The (H(i) + Ti(Hf)) complex in monoclinic HfO2 (P21/c) (net spin 0 μB at charge +1 and 1 μB at charge 0, in a metastable form at charge +1) was studied in r²SCAN (remark: the host also self-traps holes; such energies were too low in their lab check), where its vertical emission energy if radiative (hole capture at charge 0) equals 1.96 eV and its vertical photoionization energy (hole release from charge +1) equals 3.80 eV.

The point defect Fe(Ti) in anatase TiO2 (I41/amd) (net spin 4 μB at charge 0 and 5 μB at charge -1) was studied in DD-r²SCAN (remark: the host also self-traps holes; such values missed their lab check), where its vertical emission energy if radiative (hole capture at charge -1) equals 0.17 eV and its vertical photoionization energy (hole release from charge 0) equals 2.42 eV.

Within DD-r²SCAN, the (H(i) + As(C)) complex in cubic diamond (C) (net spin 0 μB at charge +2 and 1 μB at charge +1) (remark: the pair isn't bound at some charges; such values missed their lab check) is found to have a vertical emission energy if radiative (electron capture at charge +2) of 3.13 eV, a vertical photoionization energy (electron release from charge +1) of 5.35 eV, a vertical emission energy if radiative (hole capture at charge +1) of 0.24 eV and a vertical photoionization energy (hole release from charge +2) of 2.45 eV.

C on O's site next to interstitial Cu in alpha-quartz SiO2 (P3221) (net spin 1 μB at charge 0 and 0 μB at charge -1, in a metastable form at charge -1) was studied in r²SCAN (remark: such energies were too low in their lab check), where its vertical emission energy if radiative (electron capture at charge 0) equals 0.89 eV, its vertical photoionization energy (electron release from charge -1) equals 2.88 eV, its vertical emission energy if radiative (hole capture at charge -1) equals 3.73 eV and its vertical photoionization energy (hole release from charge 0) equals 5.72 eV.

The (Mg(Si) + Mg(Si)) complex in 4H-SiC (on the hexagonal site of Si and the quasi-cubic site of Si, net spin 2 μB at charge 0 and 3 μB at charge -1, in a metastable form at charge 0) was studied in DD-r²SCAN (remark: may be a broken-symmetry spin state; the spin is unsure; such values missed their lab check), where its vertical emission energy if radiative (electron capture at charge 0) equals 2.47 eV, its vertical photoionization energy (electron release from charge -1) equals 3.08 eV, its vertical emission energy if radiative (hole capture at charge -1) equals 0.42 eV and its vertical photoionization energy (hole release from charge 0) equals 1.03 eV.

The point defect Au(Ga) in monoclinic Ga2O3 (on the Ga site with 6 O neighbours at a mean 2.00 Å, net spin 1 μB at charge +1 and 0 μB at charge 0) was studied in HSE06 (remark: such energies were too low in their lab check), where its vertical emission energy if radiative (electron capture at charge +1) equals 1.00 eV and its vertical photoionization energy (electron release from charge 0) equals 3.32 eV.

The (Sn(Ge) + S(Ge)) complex in diamond-cubic Ge (net spin 1 μB at charge +1 and 0 μB at charge 0) was studied in HISS (remark: it has rearranged away from the named sites; such values missed their lab check), where its vertical emission energy if radiative (electron capture at charge +1) equals 0.21 eV and its vertical photoionization energy (hole release from charge +1) equals 0.85 eV.

Within HISS, the point defect Mg(Al) in α-Al2O3 (net spin 2 μB at charge +1 and 1 μB at charge 0) (remark: such values missed their lab check) is found to have a vertical emission energy if radiative (electron capture at charge +1) of 6.81 eV and a vertical photoionization energy (hole release from charge +1) of 2.64 eV.

The point defect Cu(Ge) in rutile GeO2 (net spin 2 μB at charge -1 and 1 μB at charge -2) was studied in DD-r²SCAN (remark: such values missed their lab check), where its vertical emission energy if radiative (electron capture at charge -1) equals 0.99 eV, its vertical photoionization energy (electron release from charge -2) equals 2.86 eV, its vertical emission energy if radiative (hole capture at charge -2) equals 2.14 eV and its vertical photoionization energy (hole release from charge -1) equals 4.01 eV.

La on Zr's site in monoclinic ZrO2 (P21/c) (net spin 1 μB at charge 0 and 0 μB at charge -1) was studied in r²SCAN (remark: the same atoms are lower as another defect; such energies were too low in their lab check), where its vertical emission energy if radiative (electron capture at charge 0) equals 2.78 eV.

The (V(Zn) + Sn(Ga)) complex in indium gallium zinc oxide InGaZnO4 (P2/m) (with its cations ordered, net spin 1 μB at charge +2 and 0 μB at charge +1) was studied in HISS (remark: one charge is never the lowest (negative U); such values missed their lab check), where its vertical emission energy if radiative (electron capture at charge +2) equals 0.75 eV, its vertical photoionization energy (electron release from charge +1) equals 4.04 eV and its vertical photoionization energy (hole release from charge +2) equals 3.29 eV.

Ge on Si's site next to Te on Si's site in diamond cubic Si (Fd-3m) (net spin 0 μB at charge +2 and 1 μB at charge +1) was studied in HSE06 (remark: such energies were too low in their lab check), where its vertical emission energy if radiative (electron capture at charge +2) equals 0.36 eV, its vertical photoionization energy (electron release from charge +1) equals 0.41 eV, its vertical emission energy if radiative (hole capture at charge +1) equals 0.73 eV and its vertical photoionization energy (hole release from charge +2) equals 0.78 eV.

Within DD-r²SCAN, the point defect Ta(i) in β-Si3N4 (net spin 2 μB at charge +1 and 1 μB at charge 0) (remark: such values missed their lab check) is found to have a vertical emission energy if radiative (electron capture at charge +1) of 1.91 eV, a vertical photoionization energy (electron release from charge 0) of 3.23 eV, a vertical emission energy if radiative (hole capture at charge 0) of 3.73 eV and a vertical photoionization energy (hole release from charge +1) of 5.04 eV.

Within HISS, the (N(i) + Ge(Ga)) complex in wurtzite GaN (net spin 2 μB at charge +2 and 1 μB at charge +1) (remark: the pair isn't bound at some charges; such values missed their lab check) is found to have a vertical emission energy if radiative (electron capture at charge +2) of 1.62 eV, a vertical photoionization energy (electron release from charge +1) of 3.45 eV, a vertical emission energy if radiative (hole capture at charge +1) of 0.60 eV and a vertical photoionization energy (hole release from charge +2) of 2.44 eV.

Within HISS, the point defect Sn(P) in zinc-blende GaP (F-43m) (net spin 1 μB at charge 0 and 0 μB at charge -1) (remark: such values missed their lab check) is found to have a vertical emission energy if radiative (electron capture at charge 0) of 1.54 eV, a vertical photoionization energy (electron release from charge -1) of 2.12 eV, a vertical emission energy if radiative (hole capture at charge -1) of 0.42 eV and a vertical photoionization energy (hole release from charge 0) of 1.00 eV.

The point defect Co(Sn) in tetragonal rutile SnO2 (net spin 2 μB at charge +1 and 1 μB at charge 0) was studied in DD-r²SCAN (remark: the spin is unsure; such values missed their lab check), where its vertical emission energy if radiative (electron capture at charge +1) equals 2.91 eV, its vertical photoionization energy (electron release from charge 0) equals 3.99 eV and its vertical photoionization energy (hole release from charge +1) equals 1.08 eV.

The (V(Ga) + Be(Ga)) complex in zinc-blende GaAs (F-43m) (net spin 0 μB at charge 0 and 1 μB at charge -1, in a metastable form at charge -1) was studied in HISS (remark: the same atoms are lower as another defect; the spin is unsure; may be a broken-symmetry spin state; such values missed their lab check), where its vertical emission energy if radiative (electron capture at charge 0) equals 0.91 eV, its vertical photoionization energy (electron release from charge -1) equals 1.49 eV, its vertical emission energy if radiative (hole capture at charge -1) equals 0.22 eV and its vertical photoionization energy (hole release from charge 0) equals 0.80 eV.

Hf on Y's site in cubic Y2O3 (Ia-3) (on the Y site with 6 O neighbours at a mean 2.28 Å, net spin 1 μB at charge 0 and 0 μB at charge -1, in a metastable form at charge 0) was studied in DD-r²SCAN (remark: a lower electronic state was found; the host also self-traps holes; such values missed their lab check), where its vertical emission energy if radiative (hole capture at charge -1) equals 4.86 eV.

The point defect N(Se) in 2H-WSe2 (net spin 1 μB at charge 0 and 0 μB at charge -1) was studied in HSE06 (remark: such energies were too low in their lab check), where its vertical emission energy if radiative (electron capture at charge 0) equals 1.07 eV, its vertical photoionization energy (electron release from charge -1) equals 1.13 eV, its vertical emission energy if radiative (hole capture at charge -1) equals 0.31 eV and its vertical photoionization energy (hole release from charge 0) equals 0.36 eV.

The (V(O) + Si(Zn)) complex in zincite (ZnO) (net spin 1 μB at charge +3 and 0 μB at charge +2) was studied in HISS (remark: one charge is never the lowest (negative U); the pair isn't bound at some charges; such values missed their lab check), where its vertical emission energy if radiative (electron capture at charge +3) equals 0.53 eV, its vertical photoionization energy (electron release from charge +2) equals 2.84 eV, its vertical emission energy if radiative (hole capture at charge +2) equals 0.62 eV and its vertical photoionization energy (hole release from charge +3) equals 2.93 eV.

Within DD-r²SCAN, the point defect Ge(La) in hexagonal La2O3 (P-3m1) (net spin 1 μB at charge 0 and 0 μB at charge -1, in a metastable form at charge -1) (remark: one charge is never the lowest (negative U); such values missed their lab check) is found to have a vertical emission energy if radiative (electron capture at charge 0) of 0.74 eV and a vertical photoionization energy (electron release from charge -1) of 4.36 eV.

Within DD-r²SCAN, the point defect Tc(Al) in w-AlN (net spin 4 μB at charge 0 and 5 μB at charge -1, in a metastable form at charge 0) (remark: such values missed their lab check) is found to have a vertical emission energy if radiative (electron capture at charge 0) of 1.76 eV, a vertical photoionization energy (electron release from charge -1) of 3.65 eV, a vertical emission energy if radiative (hole capture at charge -1) of 3.00 eV and a vertical photoionization energy (hole release from charge 0) of 4.89 eV.

A vacancy of Mg in MgO (Fm-3m) (net spin 2 μB at charge 0 and 1 μB at charge -1) was studied in r²SCAN (remark: less sure for a partly filled level; such energies were too low in their lab check), where its vertical emission energy if radiative (electron capture at charge 0) equals 4.89 eV and its vertical photoionization energy (hole release from charge 0) equals 0.80 eV.

Within HSE06, the point defect N(O) in copper oxide Cu2O (Pn-3m) (net spin 1 μB at charge 0 and 0 μB at charge -1) (remark: such energies were too low in their lab check) is found to have a vertical emission energy if radiative (electron capture at charge 0) of 1.30 eV, a vertical photoionization energy (electron release from charge -1) of 1.46 eV, a vertical emission energy if radiative (hole capture at charge -1) of 0.58 eV and a vertical photoionization energy (hole release from charge 0) of 0.73 eV.

Within HSE06, S on O's site in HfZrO4 (Pc) (on the O site with 2 Hf + 1 Zr neighbours at a mean 2.11 Å, net spin 0 μB at charge +2 and 1 μB at charge +1, in a metastable form at charge +1) (remark: a lower electronic state was found; one charge is never the lowest (negative U); such energies were too low in their lab check) is found to have a vertical emission energy if radiative (electron capture at charge +2) of 0.40 eV.

The point defect La(Zr) in zircon (ZrSiO4) (net spin 1 μB at charge 0 and 0 μB at charge -1) was studied in DD-r²SCAN (remark: such values missed their lab check), where its vertical emission energy if radiative (electron capture at charge 0) equals 4.83 eV, its vertical photoionization energy (electron release from charge -1) equals 7.47 eV, its vertical emission energy if radiative (hole capture at charge -1) equals 0.21 eV and its vertical photoionization energy (hole release from charge 0) equals 2.85 eV.

Within HISS, the point defect N(O) in hafnon (HfSiO4) (net spin 2 μB at charge +3 and 1 μB at charge +2, in a metastable form at charge +2) (remark: one charge is never the lowest (negative U); the same atoms are lower as another defect; the spin is unsure; such values missed their lab check) is found to have a vertical emission energy if radiative (electron capture at charge +3) of 3.84 eV, a vertical photoionization energy (electron release from charge +2) of 7.79 eV, a vertical emission energy if radiative (hole capture at charge +2) of 0.41 eV and a vertical photoionization energy (hole release from charge +3) of 4.36 eV.